Computed values

Formula & Space group & System & Functional & Calculated smallest direct gap [eV] \\
\hline
ordered Ba$_{0.25}$Sr$_{0.75}$S & P4/mmm & - & HSE06 hybrid DFT & 3.201 \\
RaSrBiAsO6 & R3 & - & HISS+SOC & 4.092 \\
ZrMo$_2$O$_8$ (zirconium molybdenum oxide) & Pmn2$_1$ & (001) plane strained biaxially by +1.6% & r2SCAN meta-GGA & 3.818 \\
Ca$_3$ZnN$_2$O & P4/mmm & - & DFT (PBEsol) & 1.202 \\